Calculated properties

Calculations on orthorhombic PbBr₂(101) on cubic CdTe(110) with r2SCAN+rVV10 yield a work of separation of 0.409 J/m², a shortest distance across of 2.85 Å and an interface dipole of -0.345 eV.
Calculations on cubic Cu(111) on cubic PdAs₂(111) with r2SCAN+rVV10 yield a work of separation of 2.36 J/m², a shortest distance across of 2.40 Å and a contact potential of 0.499 eV.
Calculations on trigonal NH₄NaLi₂Lu₃Be₂F₁₇ (P31c, trigonal) with HSE06 yield a calculated band gap of 8.91 eV.
Calculations on trigonal SnS₂(0001) on trigonal SrSb₂O₆(112̄0) with r2SCAN+rVV10 yield a work of separation of 0.282 J/m², a shortest distance across of 2.93 Å and an interface dipole of -0.103 eV.
Calculations on orthorhombic HfCa₂GeO₆ (Cmc2₁, orthorhombic) with r2SCAN yield a shear modulus of 60 GPa and a Young's modulus of 153 GPa.
With r2SCAN+rVV10, we obtain for cubic FeCo(110) on cubic BaSnO₃(100), fit 2 (remark: this method failed a lab check: work of separation) a work of separation of 1.92 J/m².
With r2SCAN+rVV10, we obtain for tetragonal In(110) on cubic BeS(110) (remark: this method failed a lab check: work of separation) a work of separation of 0.287 J/m².
With r2SCAN+rVV10 with HSE06 band edges, we obtain for cubic InP(111)B/rhombohedral Al₂O₃(0001) a valence offset (film less substrate) of 2.38 eV and a conduction offset (film less substrate) of -4.44 eV.
Calculations on tetragonal TiBaNaSbO₆ (P4/nmm, tetragonal) (partner: Ag(001)) with r2SCAN yield a work of adhesion to Ag(001) by r2SCAN of 0.95 J/m².
With r2SCAN+rVV10 with HSE06 band edges, we obtain for cubic BaF₂(111)/tetragonal ZrO₂(101) a valence offset (film less substrate) of -2.27 eV and a conduction offset (film less substrate) of 0.868 eV.
With r2SCAN+rVV10 with HSE06 band edges, we obtain for cubic NaH(100)/rhombohedral LiCoO₂(0001) a valence offset (film less substrate) of 0.980 eV and a conduction offset (film less substrate) of 1.62 eV.
Calculations on tetragonal In(101) on trigonal SnS₂(0001) with r2SCAN+rVV10 (remark: this method failed a lab check: work of separation) yield a work of separation of 0.526 J/m².
Calculations on cubic Ag(111) on rhombohedral Mo₃Te₄(101̄1), fit 4 with r2SCAN+rVV10 yield a work of separation of 1.18 J/m², a shortest distance across of 2.68 Å and a contact potential of -0.652 eV.
With r2SCAN+rVV10, we obtain for cubic Li₂S(111) on hexagonal CdS(101̄0) a work of separation of 0.658 J/m², a shortest distance across of 2.32 Å and an interface dipole of -1.96 eV.
With r2SCAN+rVV10, we obtain for Fm-3m Pt(100) on Pmmn Ag3Sn(100), fit 3 a work of separation of 3.48 J/m², a shortest distance across of 2.57 Å and a contact potential of 1.19 eV.
Calculations on Fd-3m ZnGa2O4(100) on C2/m Ga2O3(100) with r2SCAN+rVV10 with HSE06 band edges yield a valence offset (film less substrate) of -1.67 eV and a conduction offset (film less substrate) of -1.41 eV.
Calculations on Pnma YAlO3(100) on Pca21 HfO2(100), fit 2 with r2SCAN+rVV10 yield a work of separation of 2.33 J/m², a shortest distance across of 1.84 Å and an interface dipole of -1.10 eV.
Calculations on tetragonal In₃ClF₂ (P4/nmm, tetragonal) with r2SCAN+rVV10 yield a density of 5.19 g/cm³, an energy above competing phases of 40 meV/atom and a cohesive energy of 3.40 eV/atom.
Calculations on InSe(0001) (P6₃/mmc)/monoclinic As₂Te₃(100) with r2SCAN+rVV10 with HSE06 band edges yield a valence offset (film less substrate) of -0.721 eV and a conduction offset (film less substrate) of -0.265 eV.
Calculations on rhombohedral RbHoSe₂(0001) on rhombohedral RbLuSe₂(0001), fit 2 with r2SCAN+rVV10 yield a work of separation of 1.23 J/m², a shortest distance across of 3.38 Å and an interface dipole of 0.0129 eV.
With r2SCAN+rVV10, we obtain for trigonal SnS₂(0001) on rhombohedral Sb₂Te₂Se(0001) a work of separation of 0.236 J/m², a shortest distance across of 3.59 Å and an interface dipole of 0.397 eV.
Calculations on cubic Fe(110) on hexagonal AlN(101̄0) with r2SCAN+rVV10 (remark: this method failed a lab check: work of separation) yield a work of separation of 2.75 J/m².
With r2SCAN+rVV10, we obtain for ZrNCl monolayer contacted by TaSe₂ a unrelaxed work of separation of 0.233 J/m², a spacing of 3.39 Å, a work function of the contact of 5.62 eV and a change of vacuum level on adding the sheet of -0.128 eV.
With r2SCAN+rVV10, we obtain for hexagonal MoSe₂(0001) on cubic ZnSe(100), fit 2 a work of separation of 0.317 J/m², a shortest distance across of 2.87 Å and an interface dipole of -0.410 eV.
With HSE06 + SOC, we obtain for In0.4375Ga0.5625As/In0.4375Al0.3125Ga0.25P on GaAs(001) a hole barrier from the first layer into the second of 0.809 eV and a calculated first layer's gap of 0.784 eV.
Calculations on cubic BN(100) on cubic Si(100) with r2SCAN+rVV10 yield a work of separation of 3.06 J/m², a shortest distance across of 1.74 Å and an interface dipole of 1.71 eV.
Calculations on the junction between Ge and GaP₀.₃₁₂₅As₀.₆₈₇₅, pseudomorphic on GaAs(110) with HSE06 + SOC yield a hole barrier from the first layer into the second of 0.672 eV, a calculated first layer's gap of 0.711 eV and a calculated second layer's gap of 1.50 eV.
Calculations on the Au/BAs(001) interface with r2SCAN with HSE06 band edges (remark: this method failed a lab check: a barrier's change between two contacts on one III–V crystal; this method failed a lab check: a barrier's change between two nitrides or other such compounds on Si or Ge) yield an electron barrier of 1.21 eV and a hole barrier of 0.549 eV.
With r2SCAN+rVV10, we obtain for trigonal Pr₂O₃(0001) on cubic ZnSe(111)A a work of separation of 1.33 J/m², a shortest distance across of 2.01 Å and an interface dipole of -0.899 eV.
With r2SCAN+rVV10, we obtain for cubic Ge(110) on orthorhombic Na₂PtO₂(001) a work of separation of 0.534 J/m², a shortest distance across of 3.03 Å and an interface dipole of 2.00 eV.
With r2SCAN+rVV10 with HSE06 band edges, we obtain for Pm-3m NiAl(111) on P-31m SrSb2O6(10-11) (remark: this method failed a lab check: a barrier's change between two metals on one substrate) an electron barrier of 1.08 eV and a hole barrier of 3.77 eV.
Calculations on hexagonal Co(0001) on cubic MgS(100) with r2SCAN+rVV10 yield a shortest distance across of 2.42 Å and an interface dipole of 1.79 eV.